Computed values

[Bi(C₃H₄N₂)(H₂O)₇]3+ in water, dodecahedral, singlet, ligand bound by 1 ring N, protonated at ring N; ligand, in any protonation state: pyrazole
functional: ωB97M-V/SMD//B3LYP-D4 with no outer waters
intrinsic atomic orbital charge on Bi: 1.81 e
intrinsic atomic orbital charge on the pyrazole ligand: 0.24 e
mean intrinsic atomic orbital charge per water ligand: 0.14 e
intrinsic atomic orbital charge on the most positive H: 0.437 e